First-principles data

1. antiperovskite Ti3InC (space group Pm-3m, no. 221): DFT-r2SCAN bulk elastic modulus 157 GPa
2. PbAl2Sb2O7 (space group R32, no. 155): DFT-r2SCAN bulk elastic modulus 67 GPa